Simulation summary

crystal	system	method	remark	result
hydroxylated α-cristobalite SiO₂(101) with 4.9 single silanols per nm²	etch step (*NH)3SiF + HF(g) + H2O(g) → (*NH)2SiF2 + *NH2 + H2O(g) (HF breaking the Si-N back bond, with H2O as the proton's relay; NH in place of three of the site's O neighbours), 1.63 nm² surface cell	transition-state theory on rev-vdW-DF2//r2SCAN+rVV10	r2SCAN+rVV10 missed its lab check on barriers; a lower path may exist	log10 of the unimolecular rate constant in s⁻¹ at 25 °C, adsorbed state to transition state -8.4; log10 of the unimolecular rate constant in s⁻¹ at 250 °C, adsorbed state to transition state 0.0; log10 of the unimolecular rate constant in s⁻¹ at 600 °C, adsorbed state to transition state 4.5
gas-phase reaction ZnMe(CH2tBu) → ZnMe + CH2tBu	-	r2SCAN-D4//PBE0-D3(BJ)	the same calculation in ωB97M-V missed its lab check	bond-breaking enthalpy at 298 K 272.0 kJ/mol